Calculated properties

With RPBE, we obtain for CoMnTi₂ in P4/mmm a D(E) averaged from about 0.2 eV below to about 0.2 eV above E_F of 0.512 states/eV per atom and a ⟨v_F⟩ of 2.422 10⁵ m/s.